First-principles data

Q: What does revPBE give for lithium bismuth selenide (LiBi6Se8) in R-3?
A: The theoretical E_gap is 0.00 eV.